| Formula | Space group | Functional | Result | experiment |
|---|---|---|---|---|
| rubidium lithium copper iodide (RbLiCu2I4) | I222, #23 | DD-r2SCANH with spin-orbit coupling | calculated VBM–CBM gap 4.69 eV | - |
| sodium copper selenide (Na3Cu4Se4) | C2/m, #12 | r2SCAN+rVV10 | width of the transparency window above the lowest plasmon 0.04 eV; width of the hyperbolic energy window 1.24 eV; metric chroma (C*) 1; CIE 1976 lightness (L*) 53; CIE a* -1; yellowness (b*) 1 | - |
| wurtzite cadmium oxide | - | HSE06 | E_f -1.02 eV/atom | CdO (cubic, Fm-3m): formation enthalpy = -258.4 kJ/mol (298 K) |
| barium calcium gold telluride (Ba3Ca2Au2Te2) | R-3m, #166 | r2SCAN+rVV10 | width of the transparency window above the lowest plasmon 0.00 eV; width of the hyperbolic energy window 0.00 eV; metric chroma (C*) 46; CIE 1976 lightness (L*) 57; CIE a* 44; yellowness (b*) 15 | - |